DFT results

- hexagonal BaAgP (P6_3/mmc, no. 194): GW (G0W0 from r2SCAN) QP renormalization factor Z_VBM 0.76, spectral weight of the quasiparticle peak at the CBM 0.77
- cubic Li2CaIn (Fm-3m, no. 225): r2SCAN ħω_p (intraband, unscreened) 4.18 eV, energy of the lowest plasmon mode 10.80 eV, percentage of solar radiation absorbed by an opaque slab 51 %, VLT (10 nm film) 30 %, average interband contribution to Im(ε) in the 800–2500 nm range 9.0
- triclinic Ag4Au3In2 (P-1, no. 2): r2SCAN density of states at the Fermi level 0.27 per eV per atom
- tetragonal MnNiPtZn (I-4m2, no. 119): r2SCAN ρλ along the worst axis 28.0 ×10⁻¹⁶ Ω m²
- hexagonal Ti6SiSb2 (P-62m, no. 189): r2SCAN d_NN(Ti–Si) 2.50 angstrom, d_NN(Ti–Sb) 2.76 angstrom
- monoclinic LiLuP4O12 (C2/c, no. 15): r2SCAN number of electrons in occupied 5d states per Lu atom 1.1, Lu 5d-band center vs. VBM (occupied states) -3.34 eV, number of electrons in occupied 4f states per Lu atom 14, Lu 4f-band center vs. VBM (occupied states) -1.34 eV, number of electrons in occupied 3p states per P atom 1.1, P 3p-band center vs. VBM (occupied states) -5.50 eV
- LiCaGe2 (Pnma): r2SCAN interband ε_2 at 0.5 eV 21, interband ε_2 at 0.75 eV 18, interband ε_2 at 1 eV 12, interband ε_2 at 1.25 eV 6.8, interband ε_2 at 1.5 eV 8.3, interband ε_2 at 2 eV 7.7
- monoclinic LiTlMnCl4 (P2_1/m, no. 11): r2SCAN+U+rVV10 cell volume per atom 23.7 Å3/atom
- tetragonal LaCoPN (P4/nmm, no. 129): r2SCAN plasma energy ħω_p 3.55 eV, root mean square (RMS) electron velocity on the Fermi surface 4.32 ×10⁵ m/s, ρ·λ 17.3 ×10⁻¹⁶ Ω m², minimum unscreened plasma frequency 2.94 eV, largest intraband plasma frequency 3.82 eV, ρλ product along the best axis 14.9 ×10⁻¹⁶ Ω m²
- Gd3AlC (Pm-3m): r2SCAN λ_dip (reflectance) 420 nm, reflectivity at the dip 41 %
- tetragonal V5Cr4Ru (P4/mmm, no. 123): r2SCAN cell volume per atom 12.8 Å3/atom
- Cs2NaCmF6 (Fm-3m): r2SCAN electron density-of-states effective mass 30 mₑ, effective conduction band density of states (300 K) 4.1e+21 cm⁻³, energy separation to the next conduction band of the same spin 0.32 eV, spin splitting between the conduction band edges 0.44 eV, density of states effective mass of holes 34 mₑ, N_V (300 K) 5.1e+21 cm⁻³
- orthorhombic ZrTa2C (Cmmm, no. 65): r2SCAN (remark: metallic, and in good metals electrons carry most of the heat) B/G 3.62, longitudinal sound velocity 4.65 km/s, transverse elastic wave velocity v_t 2.09 km/s, Debye-averaged speed of sound 2.36 km/s, Debye temperature θ_D 277 K, theoretical minimum κ_L 0.77 W/(m·K)
- elpasolite Rb2KCrF6: r2SCAN+U elastic tensor component C11 97.3 GPa, elastic tensor component C12 15.9 GPa, elastic tensor component C44 10.9 GPa
- monoclinic Rb2CrU2Se6 (C2/m, no. 12): r2SCAN+rVV10 energy above the convex hull 48 meV per atom, E_coh 4.45 eV/atom, crystal density 5.65 g cm⁻³, formation energy per atom including spin-orbit coupling -1.388 eV/atom
- Na2ZrGeTe4 (P2/m): r2SCAN + spin-orbit coupling hole-band spin splitting 0.00 meV, valence-band spin-splitting constant 0.00 eV Å, energy separation of the spin-split conduction bands 0.00 meV, conduction-band spin-splitting constant α 0.00 eV Å
- Zr2FeNi (Amm2): r2SCAN net magnetization 0.27 μB/atom
- orthorhombic FrRb2PtO4 (Immm, no. 71): r2SCAN cell volume per atom 22.0 Å3/atom
- Pr2MgIrO6 (P21/c): r2SCAN local magnetic moment on Ir excluding 4f moments 0.47 μB
- orthorhombic Mg2(O2)F5 (Cmmm, no. 65): r2SCAN average net Bader charge per Mg atom 1.80 e, average net Bader charge per O atom 0.26 e, average net Bader charge per F atom -0.82 e
- CaThP2 (R-3m): r2SCAN+rVV10 ΔE(VB1–VB2) 0.00 eV
- rhombohedral Sn5Te4S (R3m, no. 160): r2SCAN+rVV10 formation energy per atom -0.30 eV/atom
- hexagonal Ca4RhCuZn2 (P-6m2, no. 187): r2SCAN+rVV10 λ_dip (reflectance) 460 nm, reflectivity at the dip 50 %
- tetragonal Rb2KPu2O7 (I4/mmm, no. 139): r2SCAN formation energy per atom -2.55 eV/atom
- monoclinic Yb2YSbO6 (P2_1/c, no. 14): r2SCAN 5d-projected local density of states at the Fermi level per eV per ytterbium atom 0.004, 4f-projected local density of states at the Fermi level per eV per ytterbium atom 1.13, 4d-projected local density of states at the Fermi level per eV per yttrium atom 0.008, 5s-projected local density of states at the Fermi level per eV per antimony atom 0.010, 5p-projected local density of states at the Fermi level per eV per antimony atom 0.001, 2p-projected local density of states at the Fermi level per eV per oxygen atom 0.004
- tetragonal Ti2CoNiIr2Ga2 (P-4m2, no. 115): r2SCAN bulk modulus B 211 GPa
- orthorhombic RbLiDy2O4 (Cmcm, no. 63): HSE06 (remark: 4f levels left out) computed E_g (direct) 5.11 eV
- orthorhombic SrScRh6B4 (Pmmm, no. 47): r2SCAN d_NN(Rh–B) 2.16 angstrom, Sc–Sc nearest-neighbor distance 2.91 angstrom, Sr–Sr nearest-neighbor distance 2.91 angstrom
- rhombohedral K3La3PuO8 (R-3m, no. 166): HSE06 computed E_g (direct) 3.36 eV
- C32H30N6O6V2 (P-1): r2SCAN+rVV10 shifted to the HSE06 gap direct absorption onset at α = 1 μm⁻¹ 2.94 eV, computed absorption onset relative to the band gap 0.06 eV, direct absorption onset at α = 10 μm⁻¹ 2.96 eV, absorption coefficient at 589 nm from direct transitions 0.00 per μm, maximum theoretical PV efficiency for a 0.5-micrometer-thick absorber (direct absorption only) 4.0 %
- monoclinic Cs2Cd3F8 (C2/m, no. 12): HSE06 computed E_g (direct) 5.98 eV, computed band gap in the presence of spin-orbit coupling 5.80 eV
- monoclinic Ba2AlF7 (C2/c, no. 15): r2SCAN B/G 3.07, longitudinal sound velocity 4.14 km/s, transverse elastic wave velocity v_t 1.97 km/s, Debye-averaged speed of sound 2.22 km/s, Debye temperature θ_D 263 K, theoretical minimum κ_L 0.71 W/(m·K)